1. AgZn2Ga (P4/mmm), Al_Zn defect, on 1 of 16 sublattice sites: r²SCAN a-axis length 3.447 Å, unit-cell edge length c 5.342 Å, average nearest-neighbor distance at the 10-coordinate dopant site 2.771 Å, relative change in volume per atom 0.452 %
2. YRuCu (C2/m), Ti substituting for Y, 1 in 12: r²SCAN a-axis length 9.251 Å, cell length b 5.148 Å, unit-cell edge length c 5.021 Å, average nearest-neighbor distance at the 16-coordinate dopant site 3.040 Å, relative change in volume per atom -1.388 %
3. InS (Pnnm), Ge_S defect, on 1 of 16 sublattice sites: r²SCAN a-axis length 4.990 Å, cell length b 10.53 Å, unit-cell edge length c 3.979 Å, average nearest-neighbor distance at the 3-coordinate dopant site 2.500 Å, relative change in volume per atom 5.159 %
4. A15 Ta3Au (Pm-3n), V substituting for Au, 12.5% V: r²SCAN a-axis length 5.204 Å, average nearest-neighbor distance at the 12-coordinate dopant site 2.839 Å, relative change in volume per atom -0.394 %